Computed values

According to r²SCANh, ZrSi2O6 (space group C2/c) has a theoretical least direct gap of 5.67 eV, a density of 3.40 g/cm³ and an energy above competing phases of 85 meV/atom.
At the DFT-r2SCAN level, K4ZnW3O12 (space group P-1) shows a net moment of 0.00 μB/atom.
At the r²SCAN, from the optical spectrum level, CaCu3Ga2 (space group P6/mmm) shows a plasma energy of the free electrons of 5.73 eV.
According to DFT-r2SCAN, Ruddlesden-Popper La2CoO4 (space group I4/mmm) has a net moment of 0.00 μB/atom.
According to DFT-r2SCAN, BaZn (space group Pm-3m) has a bulk modulus of 23 GPa.
At the DFT-HSE06 level, Pb2MgTeO6 (space group Fm-3m) shows a theoretical band gap of 4.14 eV.
According to an optimally tuned hybrid (PBE-based, with a spin-orbit correction), Cd(SH)I (space group P63mc) has a theoretical excess of the least direct gap over the band gap, by the optimally tuned hybrid of 0.00 eV.
At the r²SCAN+rVV10 level, Bi4MgTe7 (space group P-3m1) shows a bulk modulus of 31 GPa.
According to DFT-r2SCAN, the (215) surface of Ti4MoRe5 (space group P4/mmm) has a work function of 4.14 eV.
According to DFT-r2SCAN, Sc2InC MAX phase has a volume of 18.6 Å³/atom.
According to G0W0 from r²SCAN, LiSc4Ni3 (space group I4/mmm) has a lifetime of electrons at 2 eV by G0W0 of 4.8 fs, an inelastic mean free path of electrons at 2 eV by G0W0 of 1.1 nm, an inelastic mean free path of electrons at 5 eV by G0W0 of 0.3 nm, a lifetime of holes at 2 eV by G0W0 of 6.4 fs and an inelastic mean free path of holes at 2 eV by G0W0 of 0.6 nm.
At the r²SCAN+U level, RaV13O18 (space group P1) (gap: own, wavelength: 227, thickness: 500) shows a theoretical height of the onset of absorption above the band gap of 0.08 eV, a theoretical Kane energy of the transition across the least direct gap of 0.00 eV, a refractive index at 227 nm of 2.26 and a birefringence at 227 nm of 0.094.
According to DFT-HSE06, Gd4Te7 (space group P2) has a theoretical least direct gap of 0.72 eV and a theoretical band gap with spin-orbit coupling of 0.25 eV.
According to r²SCAN+rVV10, TlLaTe2 (space group R-3m) has a lattice thermal conductivity along a at 300 K by the Boltzmann equation in r2SCAN of 1.25 W/(m K), a lattice thermal conductivity along b at 300 K by the Boltzmann equation in r2SCAN of 1.25 W/(m K), a lattice thermal conductivity along c at 300 K by the Boltzmann equation in r2SCAN of 0.99 W/(m K), a free path beyond which half of the heat is carried at 300 K by the Boltzmann equation in r2SCAN of 17.8 nm, a mean lattice thermal conductivity with one isotope of each element at 300 K by the Boltzmann equation in r2SCAN of 1.17 W/(m K) and a share of the heat-carrying phonons' scattering that is by four-phonon collisions at 300 K by the Boltzmann equation in r2SCAN of 16.0 %.
According to DFT-HSE06, Ga4GeSb2Te (space group I-4) (temperature: 300, grain: 20) has a lattice thermal conductivity in its best direction at 300 K by the Boltzmann equation in HSE06 of 13.56 W/(m K), a mean lattice thermal conductivity with one isotope of each element at 300 K by the Boltzmann equation in HSE06 of 13.07 W/(m K), a share of the heat-carrying phonons' scattering that is by four-phonon collisions at 300 K by the Boltzmann equation in HSE06 of 9.6 %, a free path beyond which half of the heat is carried at 300 K by the Boltzmann equation in HSE06 of 130.6 nm, a lattice thermal conductivity along a at 300 K by the Boltzmann equation in HSE06 of 13.56 W/(m K) and a lattice thermal conductivity along b at 300 K by the Boltzmann equation in HSE06 of 13.56 W/(m K).
At the DFT-r2SCAN level, Nb2GaC MAX phase (space group P63/mmc) shows a shear modulus of 111.9 GPa and a Young's modulus of 280 GPa.